{"compound": "single Mo adatom on Si-substituted Cu(111) (Si in 1/4 of the top layer)", "method": "RPBE", "remark": "not checked against measurements; functionals disagree on its spin; the added element's arrangement is assumed", "lowest hopping diffusion barrier [eV]": 0.569}